Calculated properties

compound & symmetry & case & functional & remark & result \\
\hline
unimolecular decomposition of Si$_{2}$H$_{3}$(g) to SiHSiH(g) and H(g) & - & parent molecule: disilenyl radical & r2SCAN-D4//ωB97X-D3(BJ) & not checked against measurements & bond dissociation energy (BDE) at 0 K 2.26 eV \\
amorphous InGaZnO4 (cooled at 270 K/ps) & - & O atom (bonded to 2 Ga and 1 Zn; to 1 In, 1 Ga and 1 Zn without the defect; 2.47 Å from the defect) at an O vacancy holding one H (charge -1; as H on metal; the missing O was bonded to 1 In, 1 Ga and 1 Zn; nearest metals Zn at 1.6 Å, In at 2.0 Å, Ga at 2.5 Å, Zn at 3.1 Å and Zn at 3.5 Å) & LAK on r2SCAN geometries & such values missed their lab check; a learned potential made the glass; it may ionize in a larger cell; metals trap two of the electrons, and in HSE06 such forms are almost never as stable as charge +1; includes a lasting rearrangement of the glass & oxygen-17 quadrupolar coupling C_Q 4.86 MHz \\
the reaction N2H4* + F* → NH2NH* + HF* on Mo(110) precovered with 7.1 F per nm² & - & 1.12 nm² cell & harmonic transition-state theory on r2SCAN+rVV10//rev-vdW-DF2 & the same calculation in rev-vdW-DF2 missed its lab check on clean surfaces' barriers; the layer rearranges into a higher form than its reference, and a lower one may exist & log10(k$_{f}$/s⁻¹) at 200 °C, per site at unit coverages 5.7; log10(k$_{f}$/s⁻¹) at 300 °C, per site at unit coverages 6.9; log10(k$_{f}$/s⁻¹) at 400 °C, per site at unit coverages 7.8 \\
gas-phase reaction SiF3(NMe2) → SiF2(NMe2) + F & - & - & CCSD(T)//PBE0-D3(BJ) & - & bond dissociation enthalpy (BDE) at 298 K 682.5 kJ/mol \\
wurtzite CoO(0001) with 5.7 bridging OH per nm² (a model of cobalt's native oxide) & - & bis(ethylcyclopentadienyl)ruthenium adsorbed on a full inhibitor layer of acetic acid (bound by AcOH + OH* → C2H3O2* + H2O; 5.7 per nm²), less one molecule per cell,, 1.40 nm² cell & transition-state theory on HSE06-D3(BJ)//r2SCAN+rVV10 & not checked against measurements; with estimated vibrations & Arrhenius activation energy E$_{a}$,des for desorption of the intact molecule, T = 250 °C 0.69 eV; common logarithm of k$_{des}$ in s⁻¹ for the molecularly adsorbed species leaving intact at 150 °C 10.0; common logarithm of k$_{des}$ in s⁻¹ for the molecularly adsorbed species leaving intact at 250 °C 11.6; common logarithm of k$_{des}$ in s⁻¹ for the molecularly adsorbed species leaving intact at 350 °C 12.7 \\
reaction hfac* + O* → CF3C(O)CC(CF3)O* + OH* on Ir(111) & - & hfac: hexafluoroacetylacetonate & optB88-vdW//rev-vdW-DF2 & not checked against measurements & ΔE$_{rxn}$ (species adsorbed separately) 0.16 eV \\
4H-carborundum & P6$_{3}$mc, no. 186 & Mn$_\text{i}$ migration, path: the lowest for long-range travel within one plane, charge +2 & PBEsol & the supercell may bias an open shell's anisotropy; not checked against measurements & lowest principal component of the activation elastic dipole tensor, transition state minus the orientation average of the ground state (positive if the crystal expands) -3.4 eV; second-largest eigenvalue of the migration dipole tensor P$_{sad}$ − ⟨P$_{gs}$⟩, ground state averaged over its orientations, positive sign for dilation 1.6 eV; largest eigenvalue of ΔP$_{ij}$ = P$_{ij}$(saddle) − ⟨P$_{ij}$(ground state)⟩ averaged over orientations (positive for lattice expansion) 12.2 eV \\
titanium & P6$_{3}$/mmc, no. 194 & substitutional S solute on the Ti site at the (0001) deformation fault (I2) & r²SCAN & this method missed its lab check; the reference site may not be converged; a lower structure may be missing; this method probably overstates the magnetism & change in fault energy per 1% of sites, estimated for a dilute random solid solution -27.9 mJ/m² \\
ZrSiO$_{4}$ glass & - & reaction Si-O + H2O → Si-OH + H-O of one molecule with one Si-O bond, mean from a sample of 3 typical bonds & rev-vdW-DF2 on r2SCAN+rVV10 geometries & barely checked against measurements; a learned potential made the glass; probably about 0.2 eV too low, to judge by coupled cluster on molecules; the search is unsure in glasses with a metal; at some sites the attacked bond doesn't fully break; at some sites a higher saddle may lie on the way; at some sites the H passes by way of another atom & ΔE‡ (relative to the separated gas molecule and glass) 1.21 eV \\
Al2Ti & Cmmm & 0.2 at.% excess Al, with the a axis shorter than b & r2SCAN + transition-state theory with r2SCAN vibrations & this method missed its lab check on diffusion in compounds; uses lower magnetic states in which it wasn't relaxed; a lower path may exist & -d ln D/d(1/k$_{BT}$) at 300 °C, D being the net-transport (not tracer) diffusivity of Ti along a 2.86 eV; base-10 logarithm of the net-transport diffusion coefficient of titanium along [100], as distinct from its tracer value, in cm²/s at 100 °C -42.0; base-10 logarithm of the net-transport diffusion coefficient of titanium along [100], as distinct from its tracer value, in cm²/s at 300 °C -28.7; base-10 logarithm of the net-transport diffusion coefficient of titanium along [100], as distinct from its tracer value, in cm²/s at 400 °C -24.9; pre-exponential term D$_{0}$ of Ti diffusion along [100] (net transport, not tracer) 0.0003 cm²/s; a-axis diffusion activation volume of Ti for net transport, not tracer diffusion 1.05 atomic volumes \\
SiO$_{2}$ glass & - & reaction Si-O + CH3OH → Si-OCH3 + H-O of one molecule with one Si-O bond, molecular precursor state at one 128° Si–O–Si bridge selected for a low transition state, bond to be broken 1.64 Å, 4 O on the attacked Si, 2 Si on the leaving O & r2SCAN+rVV10 & a learned potential made the glass & atoms-in-molecules (AIM) charge on the Si undergoing attack 3.25 e; Bader charge on the leaving O atom -1.63 e; Bader effective charge of the O atom originating from the molecule -1.18 e; QTAIM charge of the transferred H atom 0.62 e \\
PH$_{3}$/(2×2)-O/Ru(0001) with a quarter monolayer of hcp-site O & - & coverage 0.99 per nm², reacted: split into PH2 (on Ru) and H (on Ru), 1 P-H bond opened & rev-vdW-DF2 & not checked against measurements; other products may be lower & reactive adsorption energy relative to the gas-phase molecule (negative = exothermic) -1.87 eV \\
HfF$_{4}$/β-Mo$_{2}$N(001) adsorption system, bare surface & - & molecular adsorption, coverage 0.69 nm⁻² & r2SCAN+rVV10 & this method missed its lab check; the surface is metastable, as it has a lower form & ΔE$_{ads}$ (negative means binding) -3.05 eV \\
hydroxylated m-ZrO$_{2}$($\bar{1}$11) at a bridging OH coverage of 4.5 nm⁻² & - & C atom (in C9H24HfN3; bonded to 2 H, N and C; one of 3 alike) of the adsorbed product of the step O-H* + Hf(NEtMe)4 → O-Hf(NEtMe)3* + HNEtMe, at a coverage of 0.75/nm² & r2SCAN ΔSCF on r2SCAN+rVV10 geometries & its lab check passed, but had no case like this; the product may have lower forms & BE(C 1s) relative to E$_{vac}$ of the surface prior to adsorption (single-line experimental calibration) 290.14 eV \\
NH$_{2}$ adsorbed on TiN(111) with a full monolayer of NH at the next N lattice sites & - & coverage 1.08 per nm², reacted: NH3 (with H from the surface, unbound) & RPBE & not checked against measurements; an idealized termination; other products may be lower & reactive adsorption energy relative to the gas-phase molecule (negative = exothermic) -2.15 eV \\
hydroxylated monoclinic HfO2(-111), with 2.3 terminal OH and 2.3 bridging OH per nm² & - & surface O atom (bonded to 2 Hf, and to C of the adsorbate; 0.5 Å below the adsorbate-free surface's top heavy atom) beside intact adsorbed hexafluoroacetylacetone (enol), coverage 0.76 per nm² & PBEsol ΔSCF on r2SCAN+rVV10 geometries & its lab check passed, but had no case like this; at best metastable, as a reacted form is lower; a bond of the surface opens & BE(O 1s) relative to E$_{vac}$ of the surface prior to adsorption (single-line experimental calibration) 537.10 eV; XPS chemical shift of O 1s from the substrate component 1.75 eV \\